formula, space group, case, method, remark, result
ordered Mg0.25Zn0.75Se, "P-43m, cubic", "Rh_Zn, ordered alloy, under the most favorable growth conditions for the defect, Δμ_Rh = -0.02 eV and Δμ_Zn = -0.85 eV relative to the elemental phases", r2SCAN with HSE06 band edges, not checked against measurements, E_form at the VBM (q = +2) 0.87 eV; E_form at the VBM (q = +1) 1.05 eV; E_form at the VBM (q = 0) 1.64 eV; E_form at the VBM (q = -1) 3.79 eV; E_form at the VBM (q = -2) 6.99 eV; formation energy with the Fermi level at midgap 1.64 eV
surface obtained by adding 14.2 H atoms per nm² to bare W(110), -, "recoil ejection of H from the surface, outermost H atom with 3 H-W bonds to the surface, 3.294 eV recoil along the outward surface normal, 0.85 nm² cell, 0 K, single trajectory", r2SCAN molecular dynamics, -, instantaneous restoring force experienced by H at time 2.21 fs 1.85 eV/Å; instantaneous restoring force experienced by H at time 4.81 fs 2.06 eV/Å; instantaneous restoring force experienced by H at time 8.37 fs 1.63 eV/Å; instantaneous restoring force experienced by H at time 13.57 fs 0.49 eV/Å; instantaneous restoring force experienced by H at time 20.56 fs 0.21 eV/Å
a-In–Ga–Zn–O with cation ratio In:Ga:Zn = 2:1:1, -, "O atom (bonded to 2 In, 1 Ga and 1 Zn; 3.38 Å from the defect) at an O vacancy with one H 2.6 Å away (charge -1; as H on metal; the missing O was bonded to 1 In, 1 Ga and 2 Zn; the metals nearest to the vacant site are Ga at 1.6 Å, In at 1.7 Å, Zn at 2.2 Å, Zn at 2.3 Å and Zn at 3.6 Å)", r²SCAN, "not checked against measurements; a learned potential made the glass; metals trap two of the electrons, and in HSE06 such forms are almost never as stable as charge +1; without the cell's charged background, about 0.2 eV higher per unit of positive charge; with the core hole its sign may differ", initial-state O 1s core-level binding energy shift relative to the O average in the defect-free film 0.32 eV; change in the atom's initial-state O 1s binding energy on introducing the defect -0.05 eV
amorphous In-Ga-Zn oxide (In:Ga:Zn = 3:2:1), -, "O atom (neighbours Ga at 1.88 Å (which has 4 O), Ga at 1.95 Å (3 O), Zn at 2.01 Å (5 O), In at 2.32 Å (5 O); 2.52 Å from the defect) at an O vacancy (charge 0; the missing O was bonded to 2 In, 1 Ga and 1 Zn; nearest metals Zn at 1.5 Å, Ga at 1.7 Å, In at 2.2 Å, In at 2.7 Å and In at 3.2 Å)", HSE06 on r2SCAN geometries, such values missed their lab check; a learned potential made the glass, electric quadrupole coupling constant C_Q of the O-17 nucleus -3.77 MHz; EFG asymmetry parameter η 0.79
indium(III) phosphide, -, "P_i, charge -1, C2 symmetry, local vibrational mode: the highest of 4 found about its light atoms, mainly a stretch of P-P", PBEsol at r2SCAN's lattice, may depend on the cell's size and k-points, ω_harm 453 cm⁻¹
a-InZnO (In:Zn = 1:2), -, "O atom (bonded to 2 In and 2 Zn; 3.83 Å from the defect) at an O vacancy (charge +2; the missing O was bonded to 2 In and 2 Zn; nearest metals In at 2.2 Å, Zn at 2.2 Å, In at 2.3 Å, Zn at 2.8 Å and Zn at 3.4 Å)", r²SCAN, such values missed their lab check; a learned potential made the glass, electric quadrupole coupling constant C_Q of the O-17 nucleus 1.59 MHz; EFG asymmetry parameter η 0.70
reactant complex of the gas-phase ligand exchange Pt(CH3)2(cod) + Al(C2H5)3 → Pt(C2H5)(CH3)(cod) + Al(C2H5)2(CH3), -, "singlet; cod: 1,5-cyclooctadiene", ωB97X-D3(BJ), -, relative entropy at 298 K and 1 bar (vs. separated reactants) -207.5 J/(mol K); Pt–Al distance for the extra bond between the two reactants 2.77 Å; Mayer bond order of the additional Pt–Al bond between the two reactants 0.28; overall charge on the first reactant's atoms by Hirshfeld (stockholder) partitioning 0.31 e
otherwise bare InN(10-10), -, "reaction Ga(CH3)2* → GaCH3* + CH3* (decomposition of an adsorbed fragment; the group's CH3 moves to a surface In atom that is three or more bonds from its site, and its Ga atom bonds to a surface N atom that is two bonds from its site) at two bonded surface atoms (In-H and N-Ga(CH3)2), surface cell area 1.61 nm²", r2SCAN+rVV10, not checked against measurements, "reaction energy ΔE -0.05 eV; reaction energy to the product, at the best site found -0.55 eV"
a-InZnO (In:Zn = 5:1), -, "In atom (bonded to 5 O; 2.62 Å from the defect) at an O vacancy holding two H (charge +2; as one H on metal and a hydroxyl; the missing O was bonded to 3 In; nearest metals In at 1.9 Å, In at 2.2 Å, In at 2.7 Å, In at 3.1 Å and In at 3.3 Å)", r²SCAN, "not checked against measurements; a learned potential made the glass; without the cell's charged background, about 0.2 eV higher per unit of positive charge; with the core hole its sign may differ", initial-state In 1s core-level binding energy shift relative to the In average in the defect-free film 0.00 eV; change in the atom's initial-state In 1s binding energy on introducing the defect 0.15 eV
"H2* → 2 H* on the (111) facet of NiSi, Ni/Si-terminated and precovered with 6.9 Cl per nm²", -, 1.16 nm² surface supercell, rev-vdW-DF2, this method missed its lab check on clean surfaces' barriers; DFT didn't follow the whole path, "barrier height from the adsorbed reactant to the transition state 0.59 eV; transition-state level on the energy profile, with the gas-phase reactant as zero 0.51 eV"
reaction Pt(CH3)2(CO)2* → Pt(CH3)(CO)2* + CH3* on Si-terminated PtSi(011) (axes b < a < c) precovered with 5.7 Cl per nm², -, 1.58 nm² surface supercell, r2SCAN+rVV10//rev-vdW-DF2, the same calculation in rev-vdW-DF2 missed its lab check on clean surfaces' barriers; it binds differently on the clean surface, "transition-state destabilisation relative to the clean surface, both energies referenced to the gas (positive = less stable) 2.78 eV"
amorphous Zn2SiO4, -, "reaction Si-O + NH3 → Si-NH2 + H-O of one molecule with one Si-O bond, at one 1.63 Å bond picked as typical, with the attacked Si bonded to 4 O, and the leaving O to 1 Si and 2 Zn at angles of 124° and 129° to the bond", r2SCAN+rVV10, a learned potential made the glass; other bonds change too; counted from a lower form of the glass, ZPE correction to the energy of the reactant complex (relative to the isolated molecule and pristine glass) 0.16 eV
N dangling bond (backed by two Si) with added F near the interface of nitrided SiO2 on Si0.75Ge0.25(110) strained to Si, -, "z = 0.2 Å into Si0.75Ge0.25, with z = 0 at interface 2", HSE06, one site in one model; shallow levels aren't counted; a lower structure may be missing, stable charge state across the Si0.75Ge0.25 band gap 0.00 e
bare Nb(110), -, "reaction N2H4 → NH2* + NH2* (dissociative adsorption), 1.23 nm² cell", r2SCAN+rVV10, -, net charge of the reacting Nb atom from Bader analysis of the transition state 0.12 e
CH3N(CH3)CH2CH2NCH2 adspecies on the Al termination of NiAl(100), -, -, rev-vdW-DF2, this method missed its lab check, "energy of adsorption (negative = exothermic) -3.41 eV; formation energy relative to CH4(g), NH3(g) and H2(g) 2.78 eV"
"first TS of the aqueous GeH2(SiH3)-SiH3 + HF reaction (Ge-Si bond breaking, cluster model of SiGe)", -, "1 further explicit water, etchant at 1 mol/L, direct path with no adduct; at this point: Ge-F forms, Ge-Si breaks and H transfer", ωB97M-V/SMD//B3LYP-D4, -, Wiberg bond index of the Ge–Si bond to the leaving group 0.29; intrinsic atomic orbital partial charge on the central germanium atom 0.60 e; partial charge on the leaving silicon from intrinsic atomic orbital analysis -0.14 e; Wiberg bond index of the forming Ge–F bond 0.45
polar orthorhombic ZrO2 (space group Pca2_1) with 6.25% of the cations replaced by Sc and 6.25% by V, -, "fully relaxed, one Zr28Sc2V2O64 SQS, uniform shift-across (SA) switching path through Pbcm, O passing through the cation planes", LDA, the same calculation in r2SCAN+rVV10 missed its lab check; real films switch at far lower fields, "forward intrinsic coercive field (maximum-slope estimate from the switching path) 11.7 MV/cm; homogeneous-switching coercive field from the path's steepest slope, backward 10.5 MV/cm"
gas-phase ion-pair formation e⁻ + BMe2(CH2Ph) → BMe(CH2Ph)⁺ (rearranged) + CH3⁻ + e⁻, -, -, ωB97M-V//ωB97X-D3(BJ), not checked against measurements, 0 K thermochemical threshold energy 9.98 eV
h-boron nitride, "P63/mmc, hexagonal", "B_N–B_N pair, at the measured lattice, charge 0, atom: B with 2 N at 1.45 to 1.48 Å and 1 B at 1.76 Å, bonded to the defect's own B", r2SCAN ΔSCF, "such values missed their lab check, which had only other elements", B 1s core-level binding energy shift from the defect-free crystal -0.28 eV; initial-state term of ΔEB(B 1s) (defective minus perfect crystal) 0.42 eV; final-state relaxation contribution to the B 1s BE shift from the perfect-lattice value -0.70 eV
ZnO in the P63mc structure containing 5.9×10²⁰ vanadium impurities per cubic centimeter on 1.39% of the zinc lattice positions, -, "periodically repeated neutral dopants, lattice constants fixed at the undoped r2SCAN values, no SOC", LAK on r2SCAN geometries, not checked against measurements, percentage contribution of vanadium to the conduction band minimum (CBM) 0.5 %; energy of the minority-spin conduction band edge relative to the majority-spin edge 0.008 eV
Si, P63/mmc, "hexagonal-diamond structure, in tension along [2-1-10], other stresses relaxed", r²SCAN, -, tensile stress (true) at 15% extension 18.6 GPa; tensile stress (true) at 17.5% extension 20.3 GPa; tensile stress (true) at 20% extension 21.6 GPa; tensile stress (true) at 22.5% extension 22.1 GPa; tensile stress (true) at 25% extension 22.3 GPa; tensile stress (true) at 25.6% extension 22.2 GPa
gaseous Ir(C5Me5), -, name: (pentamethylcyclopentadienyl)iridium, G0W0@ωB97X-D3(BJ)//ωB97X-D3(BJ), not checked against measurements; a ground state's spin is unsure, "binding energy of occupied level 13, counted from the highest, with levels of like energy grouped 12.1 eV; binding energy of occupied level 14, counted from the highest, with levels of like energy grouped 13.0 eV; binding energy of occupied level 15, counted from the highest, with levels of like energy grouped 13.3 eV; binding energy of occupied level 16, counted from the highest, with levels of like energy grouped 14.0 eV; binding energy of occupied level 17, counted from the highest, with levels of like energy grouped 14.6 eV; binding energy of occupied level 18, counted from the highest, with levels of like energy grouped 14.7 eV"
amorphous InGaZnO4 (cooled at 3 K/ps), -, "Ga atom (bonded to 4 O; 3.27 Å from the defect) at an O vacancy with one H 4.4 Å away (charge +1; as H on metal; the missing O was bonded to 2 Ga and 1 Zn; the metals nearest to the vacant site are Ga at 1.8 Å, Ga at 2.0 Å, Zn at 2.7 Å, Zn at 2.9 Å and Zn at 3.2 Å)", r²SCAN, "not checked against measurements; a learned potential made the glass; without the cell's charged background, about 0.2 eV higher per unit of positive charge; with the core hole its sign may differ", initial-state Ga 1s core-level binding energy shift relative to the Ga average in the defect-free film 0.05 eV; change in the atom's initial-state Ga 1s binding energy on introducing the defect 0.04 eV
"hydroxylated monoclinic HfO2(-111), with 2.3 terminal OH and 2.3 bridging OH per nm²", -, "surface O atom (bonded to Hf, and to Si of the adsorbate; accepting an H bond from O; level with the adsorbate-free surface's top heavy atom) beside the adsorbed product of the step O-SiH2(NEt2)* + H2O → O-SiH2(OH)* + HNEt2 (earlier: SiH2(NEt2)2 binds at O-H and loses NEt2 as HNEt2), coverage 0.76 per nm²", r2SCAN ΔSCF on r2SCAN+rVV10 geometries, "its lab check passed, but had no case like this; the product may have lower forms", "O 1s BE (vs. E_vac of the adsorbate-free surface, one-point calibration to experiment) 535.30 eV; O 1s binding energy shift relative to the substrate peak 0.10 eV; initial-state component of the O 1s binding energy shift with respect to the substrate line -0.55 eV; final-state component of the O 1s CLS (referenced to the substrate line) 0.65 eV"
amorphous carbon hydrogenated to 36 at.% H (model composition C96H54), -, "reaction C=C + HBr → C(Br)-CH of one molecule with one C=C bond, at one 1.34 Å bond picked as typical, with the attacked C bonded to 1 H and 2 C, and the double bond's other C to 3 C at angles of 114° and 123° to the bond", r2SCAN+rVV10, this method missed its lab check on reaction energies; the glass is a bond-switching model, "ΔGr (T = 25 °C, pi = 1 bar for every gas) 2.02 eV; ΔGr (T = 400 °C, pi = 1 bar for every gas) 2.67 eV; ΔGr (T = 900 °C, pi = 1 bar for every gas) 3.53 eV"
α-cristobalite SiO2(101) with 4.9 single silanols per nm², -, "band of the Mo-Cl stretch of Cl bonded to Mo (mixed with the Mo-S stretch of SH bonded to Mo; one mode per cell) at the reacting site after the step O-MoOCl3* + H2S → O-MoOCl2(SH)* + HCl (earlier: MoOCl4 binds at O-H and loses Cl as HCl), 1.6 nm² cell", r2SCAN+rVV10, "the product may have lower forms; less sure, as it couples to atoms that were held", relative weight of the specified vibration in the band 43 %
baddeleyite (zirconium oxide), -, "Sr_Zr, spin-1/2 center with charge -1 and roughly C1 symmetry", HSE06, this charge is never the stable one, net unpaired spin on all oxygen atoms combined 1.01 electrons; net unpaired spin on all strontium atoms combined 0.02 electrons; net unpaired spin on all zirconium atoms combined -0.03 electrons
ordered Ga0.25Al0.75P, "P-43m, cubic", "Ca_Al, ordered alloy, under the most favorable growth conditions for the defect, Δμ_Ca = -2.4 eV and Δμ_Al = -1.25 eV relative to the elemental phases", r2SCAN with HSE06 band edges + a polaron self-interaction correction, not converged with the cell's size; not checked against measurements, E_form at the VBM (q = 0) 2.89 eV
"thermal ALD of ZrSi2 on Si-terminated ZrSi2(021) (axes c < a < b) from ZrCl4, then SiH3Cl", -, "doses: 10 Pa for 2 s then 100 Pa for 10 s, with 5 s purges", a mean-field microkinetic model on rev-vdW-DF2 (worse than guessing on published processes), "this model missed its lab check; some by-products' volatility is assumed; whether it grows is reversed if a metal atom can join or leave the film with one halogen; saturation is unsure, as dense layers rebuild the surface; no growth of ZrSi2; that may be false, as this functional puts deposition too far uphill", net Si gain per ALD cycle at a substrate temperature of 100 °C 0.00 atoms/nm²; net Zr gain per ALD cycle at a substrate temperature of 100 °C 0.00 atoms/nm²; net Si gain per ALD cycle at a substrate temperature of 200 °C 0.00 atoms/nm²; net Zr gain per ALD cycle at a substrate temperature of 200 °C 0.00 atoms/nm²; net Si gain per ALD cycle at a substrate temperature of 300 °C 0.029 atoms/nm²; net Zr gain per ALD cycle at a substrate temperature of 300 °C 0.015 atoms/nm²
bare Ni(111), -, "ordered monolayer of the phosphonic acid C18H39O3P (R-PO(OH)2 → RPO3* + H2, R = octadecyl)", rev-vdW-DF2, this kind of calculation missed its lab check, SAM packing density with the lowest energy per adsorbate (3.21 vs 3.85 vs 4.81) 3.21 molecules/nm²
interstitial oxygen in amorphous indium gallium zinc oxide (In:Ga:Zn = 2:1:2), -, "at a site where it rests at charge 0 as a peroxide ion, with O bonded to Ga at 1.93 Å, In at 2.32 Å, In at 2.50 Å, and O bonded to Ga at 1.99 Å, Zn at 2.05 Å, Fermi level at the conduction band minimum, against ½O2", r²SCAN, "a learned potential made the glass; not checked against measurements, and a related check on crystals missed; one site in one model; includes a lasting rearrangement of the glass", "defect formation energy, q = -2 -0.40 eV"
Ru substituting for Al at the coincidence interface of NiAl(110) with bcc Ta(110), -, "substituting on the most open Al site, one solute atom per 0.70 nm², matched at 2:3 surface cells, rotated by 0°, Ta strained by 0.1% and 0.1%", r²SCAN, "not checked against measurements; an idealized interface, with no sites tried inside the Ta", "solute segregation energy, referenced to a substitutional site in bulk NiAl (negative values favour segregation) -1.13 eV"